Simulation summary

Crystal & Space group & System & Functional & Remark & Lattice thermal conductivity at room temperature for a defect concentration of 1 × 10²¹ cm⁻³ [W/(m K)] \\
\hline
3C-SiC & F-43m & Br on C's site, charge +3, no free-carrier scattering & r²SCAN + T-matrix and Boltzmann transport & this method missed its lab check on dopants that give free carriers; the defect's scattering is probably a little low; may not be converged in the phonon mesh; rough, as it's largely extrapolated to long waves & 78.8 \\